| Crystal | Case | Functional | Remark | Infrared intensity per cell for polarization perpendicular to the surface [km/mol] |
|---|---|---|---|---|
| α-cristobalite SiO<sub>2</sub>(101) slab bearing 4.9 single silanols (≡Si-OH) per square nanometer of surface | band of the C-H stretch of CH2 bonded to two C (the higher in wavenumber of 2 such; one mode per cell) at the reacting site after the step Ru(chd)(CO)3 → Ru(chd)(CO)2* + CO (chd = 1,3-cyclohexadiene), lateral cell size 1.6 nm² | rev-vdW-DF2 | not checked against measurements; the product may have lower forms | 0.9 |